First-principles data

Compound; Method; Remark; Result
B0.5Si0.5O1.5N0.17 glass; r2SCAN+rVV10; "a learned potential made the glass; the cells have voids"; "constant-volume specific heat (harmonic approximation, 500 K) 1.07 J/(g K); constant-volume specific heat (harmonic approximation, 600 K) 1.16 J/(g K)"
Al0.71Si0.22Hf0.07O0.84N0.54 glass; r2SCAN with HSE06's shift; a learned potential made the glass; "calculated Tauc-plot optical bandgap 4.548 eV; index of refraction (n) for 633 nm light 1.875"
As47Se53 glass (at.%); r2SCAN with HSE06's shift; a learned potential made the glass; index of refraction (n) for 1550 nm light 2.887
SiO2–Ta2O5 glass (95.8 mol% SiO2, 4.2 mol% Ta2O5); r²SCAN; a learned potential made the glass; ΔE_f -2.912 eV/atom
Hf0.72Si0.28O0.8N0.8 glass; r2SCAN+rVV10; a learned potential made the glass; "Cahill-Watson-Pohl minimum thermal conductivity at room temperature 0.96 W/(m·K); high-temperature limit of the Cahill-Pohl minimum thermal conductivity 1.1 W/(m·K); longitudinal speed of sound 5.04 km s⁻¹; S-wave velocity 2.69 km s⁻¹"
glassy Ti30Ta23W15B32 (at.%); r²SCAN; a learned potential made the glass; "constant-volume specific heat (harmonic approximation, 100 K) 0.126 J/(g K); constant-volume specific heat (harmonic approximation, 150 K) 0.171 J/(g K); constant-volume specific heat (harmonic approximation, 200 K) 0.202 J/(g K); constant-volume specific heat (harmonic approximation, 250 K) 0.223 J/(g K); constant-volume specific heat (harmonic approximation, 300 K) 0.237 J/(g K); constant-volume specific heat (harmonic approximation, 400 K) 0.255 J/(g K)"
Hf0.65Mg0.27Sr0.08O1.51N0.1 glass; r2SCAN+rVV10; a learned potential made the glass; "constant-volume specific heat (harmonic approximation, 500 K) 0.375 J/(g K); constant-volume specific heat (harmonic approximation, 600 K) 0.387 J/(g K)"
glassy Cu55Fe21Al19P5 (at.%); r²SCAN; a learned potential made the glass; "ρ 7.139 g/cm³; average coordination number 12.1; average bond distance 2.584 Å; energy of formation -0.030 eV/atom"
Si0.63Sr0.24B0.13O0.6N0.73 glass; r2SCAN with HSE06's shift; a learned potential made the glass; "calculated Tauc-plot optical bandgap 4.699 eV; index of refraction (n) for 633 nm light 1.811"
amorphous In56Sn20Mg19Si5 oxide; r2SCAN+rVV10; a learned potential made the glass; "constant-volume specific heat (harmonic approximation, 100 K) 0.172 J/(g K); constant-volume specific heat (harmonic approximation, 150 K) 0.257 J/(g K); constant-volume specific heat (harmonic approximation, 200 K) 0.324 J/(g K); constant-volume specific heat (harmonic approximation, 250 K) 0.373 J/(g K); constant-volume specific heat (harmonic approximation, 300 K) 0.408 J/(g K); constant-volume specific heat (harmonic approximation, 400 K) 0.453 J/(g K)"
amorphous Ta93W7 oxide; r2SCAN with HSE06's shift; a learned potential made the glass; "calculated Tauc-plot optical bandgap 4.433 eV; index of refraction (n) for 633 nm light 2.100"
amorphous Ti49Nb37Si14 oxide; r2SCAN+rVV10; a learned potential made the glass; "ρ 3.921 g/cm³; tensile modulus 92.575 GPa; average coordination number of the cations 5.302; average bond distance 1.909 Å; energy of formation -3.056 eV/atom"
Sn15As20Sb35Se30 glass (at.%); r2SCAN+rVV10; a learned potential made the glass; ρ 5.65 g/cm³
Ge19Sb25Se56 glass (at.%); r2SCAN+rVV10; "a learned potential made the glass; this method failed its lab check; its conductivities tend to be low"; "thermal conductivity at 100 K from Allen-Feldman theory 0.145 W/(m·K); thermal conductivity at 150 K from Allen-Feldman theory 0.154 W/(m·K); thermal conductivity at 200 K from Allen-Feldman theory 0.157 W/(m·K); thermal conductivity at 250 K from Allen-Feldman theory 0.159 W/(m·K); thermal conductivity at 400 K from Allen-Feldman theory 0.161 W/(m·K); thermal conductivity at 500 K from Allen-Feldman theory 0.162 W/(m·K)"
amorphous Si67Al33 oxynitride with 37% N; r2SCAN+rVV10; "a learned potential made the glass; this method failed its lab check; its conductivities tend to be low"; thermal conductivity at 600 K from Allen-Feldman theory 1.50 W/(m·K)
Si0.89Al0.11O0.67N0.85 glass; r2SCAN+rVV10; a learned potential made the glass; "constant-volume specific heat (harmonic approximation, 100 K) 0.192 J/(g K); constant-volume specific heat (harmonic approximation, 150 K) 0.345 J/(g K); constant-volume specific heat (harmonic approximation, 200 K) 0.484 J/(g K); constant-volume specific heat (harmonic approximation, 250 K) 0.605 J/(g K); constant-volume specific heat (harmonic approximation, 300 K) 0.708 J/(g K); constant-volume specific heat (harmonic approximation, 400 K) 0.862 J/(g K)"